- Al6PSb3As2 (Pm): PET-OMat-S (machine-learned potential) VRH shear modulus G 33.06 GPa, Hill-averaged Young's modulus 83.45 GPa, max. Γ phonon freq. (computed cell) 376.7 1/cm, Al6PAs5–Al6PSb5 mixing energy (Pm endmembers as reference) 21.80 meV/atom, νH 0.262, Vickers hardness (empirical model) 4.992 GPa
- theta-TaN (P-6m2), (11-20) surface plane, 7.3 Å thick layer: PBEsol workfunction 4.49 eV; vs observed: TaN (phase not stated): work function = 4.3 eV (film, approximate, gate metal)
- Si (I4_1/amd), Sb_Si, -0.8% (001) epitaxial strain, dopant fraction 1/32: PBEsol a 3.822 angstrom, cell length c 5.518 angstrom, ⟨dNN⟩ (dopant site, 4-fold coordination) 2.565 angstrom, volume change per atom 1.085 %
- ordered CdZnSi0.5Ge0.5S4 (C2/m): PET-MAD-S 1.6+D3(BJ) (machine-learned potential) VRH shear modulus G 26.54 GPa, Hill-averaged Young's modulus 72.00 GPa, max. Γ phonon freq. (computed cell) 428.0 1/cm, CdZnGeS4–CdZnSiS4 mixing energy (Imma endmembers as reference) -0.042 meV/atom, νH 0.356, longitudinal sound velocity vl (polycrystalline) 5.236 km s⁻¹
- CuCoO4 (Cmmm): PBEsol (remark: doubtful) formation enthalpy -0.62 eV per atom
- CoNiSi2 (Pmc21), Sn substituting for Si (next to 4 Co, 2 Ni and 2 Si), 1 in 16: MACE-MPA-0 (machine-learned potential) substitution energy E_sub 1.62 eV
- Ni3Co2Fe (P4mm), (110) surface plane, 3.5 Å thick layer: AM05 average DOS within approximately ±0.2 eV of the Fermi level 1.425 states/eV per atom, spin polarization ratio near the Fermi energy -72.92 %, maximum atom-resolved spin moment 3.003 Bohr magnetons
- LaSi2NbO8 (I-4m2): MACE-MPA-0 (machine-learned potential) VRH shear modulus G 54.73 GPa, Hill-averaged Young's modulus 147.6 GPa, elastic stiffness constant C11 268.5 GPa, elastic stiffness constant C12 46.77 GPa, elastic stiffness constant C13 123.0 GPa, elastic stiffness constant C33 417.0 GPa